| Formula | Functional | Work of separation [J m-2] | Smallest cross-interface atomic separation [Å] | Interface dipole barrier [eV] |
|---|---|---|---|---|
| F-43m BeTe(110) on I4/mmm K2HgO2(101), fit 3 | r2SCAN+rVV10 | 0.167 | 3.37 | 0.500 |